Calculated properties

We ran DFT-r2SCAN on BaPdAuIn [R3m] and found that its interband contribution to ε_2 at 3 eV is 5.7 and its interband contribution to ε_2 at 5 eV is 4.5.
When Sr₁₂Zn₆In [Im3̄] is calculated with DFT-r2SCAN, the atomic volume is 37.2 Å³/atom.
When Ni₃PtN [Pm3̄m] is calculated with DFT-r2SCAN, the site-resolved magnetic moment (Ni) is 0.43 μ_B and the site-resolved magnetic moment (Pt) is 0.29 μ_B.
We ran DFT-r2SCAN on Ti₅Pd₅Cu₂ [C2/m] and found that its ρλ figure of merit along the worst transport axis is 57.6 ×10⁻¹⁶ Ω m².
When Sr₂SnBiP [P2₁/m] is calculated with r²SCAN shifted to the HSE06 gap+SOC, the n_b(589 nm) is 3.72, the index of refraction at 52° to the a-axis for a wavelength of 589 nm is 3.38 and the principal refractive index at 589 nm (axis inclined 36° to c) is 4.39.
When Sr3In2N4 [C2/c] is calculated with DFT-r2SCAN, the hole effective mass at 26° from the c axis is 0.51 mₑ, the m*_h (∥ [101]) is 1.3 mₑ and the m*_h,b is 2.4 mₑ.
When Ag₁₅In₄Sn [P4/mmm] is calculated with DFT-r2SCAN, the electronic density of states at the Fermi level N(E_F) is 0.27 per eV per atom.
We ran r²SCAN+rVV10 on SrCa2Cl6 [P-31m] and found that its electron effective mass in the ab plane is 0.83 mₑ and its effective mass of electrons along the crystallographic c axis is 1.3 mₑ.
We ran DFT-r2SCAN on Hf₂Co₂Ni₅ [C2/m] and found that its elastic constant C44 is 90.0 GPa, its elastic constant C55 is 52.0 GPa, its elastic constant C66 is 82.1 GPa, its elastic constant C15 is -15.9 GPa, its elastic constant C25 is 28.1 GPa and its elastic constant C35 is -6.4 GPa.
When LuH₂Br [R3̄m] is calculated with r²SCAN+rVV10, the average electron effective mass is 0.82 mₑ.
When RbF·H₂O [Pnma] is calculated with DFT-r2SCAN, the energy separation between the two highest valence bands is 0.00 eV.
When NaCa₂TcH₆ [Fm3̄m] is calculated with DFT-r2SCAN, the Tc–H nearest-neighbor distance is 1.75 Å, the Na–H nearest-neighbor distance is 2.02 Å and the Ca–H nearest-neighbor distance is 2.67 Å.